Computed values

Si3P4 (P63/m) / GGA-PBEsol (remark: doubtful: the gap is so narrow that the bands may be crossed or inverted) / calculated band gap: 0.03 eV
HfNbC2 (P4/mmm), +1.6% biaxial strain in the (100) plane, other dimensions held / GGA-PBE / density of states within about 0.2 eV of the Fermi level: 0.317 states/eV per atom / mean Fermi velocity: 6.811 10⁵ m/s / energy relative to the unstrained cell: 12.03 meV/atom / mean in-plane stress, positive in tension: 9.919 GPa
YGa2InN4 (P3m1) / r²SCAN (remark: doubtful: it includes the strain energy of another functional's geometry) / formation energy: -0.63 eV/atom
K5CuSe3 (P-62m), +1.5% biaxial strain in the (0001) plane, other dimensions held / GGA-PBEsol / mean distance to the nearest neighbour: 2.879 Å / shortest distance from Se to its first shell of neighbours: 2.405 Å / longest distance from Se to its first shell of neighbours: 2.405 Å
wurtzite SiGe (P63mc), uniaxial [11-20] strain of +1.2% / Tersoff (force field) / energy relative to the unstrained cell: 1.389 meV/atom / uniaxial stress, positive in tension: 1.762 GPa
CeOSe (F-43m) / r²SCAN (remark: doubtful) / electron effective mass: 3.73 m_e
Co2Si (P63/mmc) / rev-vdW-DF2 / calculated band gap: 0.00 eV [measured: Co2Si (Pnma): band gap = 0 eV (metallic, no gap)]
anatase-type ZrO2, (001)-plane biaxial strain: +2% / GGA-PBEsol / strain normal to the (001) plane: -2.445 %
BiMgScSb (P4/nmm), lattice parameters set to LaMgBiSb values / GGA-PBEsol / density of states within about 0.2 eV of the Fermi level: 0.618 states/eV per atom
HfTiSi2 (P21/m) / GGA-PBEsol / volume: 15.7 Å³/atom
Ti2LaNaO6 (P4/mmm) / GGA-PBE / formation energy: -3.06 eV/atom
SnSi2Ge3 (Imm2), uniaxial [001] strain of +1% / r²SCAN / volume: 23.6 Å³/atom
Al3GaInSb5 (Imm2) / PET-MAD-S 1.6 (machine-learned potential) / shear modulus (Hill average): 25.04 GPa / Young's modulus (Hill average): 64.10 GPa
SnTiSr2O6 (P4/mmm), [001], [100] shear strain component = +2.25% / LDA (remark: doubtful) / hole mass (harmonic mean over directions): 1.102 m_e
delta3-MoN / r²SCAN / density of states within about 0.4 eV of the Fermi level: 0.377 states/eV per atom
Ti2ZrSr3O9 (P4/mmm), biaxially strained by +2.4% in the (001) plane, cell otherwise fixed / GGA-PBE / calculated band gap: 1.69 eV
GaHgSSe (P-6m2) / r2SCAN+D3(BJ) / formation energy: -0.31 eV/atom
LiF2H (R-3m), +1% biaxial strain in the (0001) plane / GGA-PBE (remark: without LO-TO splitting) / highest zone-center phonon: 1622 cm-1
Al4HfZrC5 (R3m), +1.6% biaxial strain in the (0001) plane / GGA-PBE / strain normal to the (0001) plane: -0.673 %
Mg2PbSe3 (P-3m1) / GGA-PBEsol / hole mass (harmonic mean over directions): 0.291 m_e
In3AlO6 (R3), -0.8% biaxial strain in the (0001) plane / LDA (remark: doubtful) / hole mass (harmonic mean over directions): 1.580 m_e
WNb (Cmmm) / optB88-vdW / density of states within about 0.2 eV of the Fermi level: 0.612 states/eV per atom / mean Fermi velocity: 7.703 10⁵ m/s
ZrSrSi2 (Amm2) / GGA-PBEsol / lowest optical phonon at the zone centre (negative if imaginary): 132.6 cm⁻¹
Pd (Fm-3m) / GGA-PBEsol / elastic constant C44: 77.13 GPa [measured: C44 = 71.2 GPa (fcc, 0 K)]
Ni12CoFe2Mn (R-3m) / PET-OMat-S (machine-learned potential) / shear modulus (Hill average): 92.84 GPa / Young's modulus (Hill average): 236.4 GPa / elastic constant C11: 325.5 GPa / elastic constant C12: 112.1 GPa / elastic constant C13: 84.68 GPa / elastic constant C33: 350.3 GPa
Al3In5N8 (C2/m), (010)-plane biaxial strain: +1% / HSE06@PBE / calculated smallest direct gap: 2.135 eV
Ga2Sc2YN5 (Imm2), lattice parameters set to YSc2In2N5 values / LDA (remark: doubtful) / electron effective mass: 0.16 m_e
V4AgO10 (Cm) / r²SCAN / magnetic moment: 0.07 μB/atom
PdSeO4 (C2/c) / GGA-PBEsol / electron effective mass: 1.68 m_e
Pb4SSeTe2 (Pm) / r2SCAN+rVV10 (remark: doubtful) / hole mass (harmonic mean over directions): 0.165 m_e
Hg5CdTe6 (C2), (001)-plane biaxial strain: +2% / GGA-PBE / volume: 34.7 Å³/atom
PbCdSe2 (P-4m2) / MACE-MPA-0 (machine-learned potential) / formation energy: -0.49 eV/atom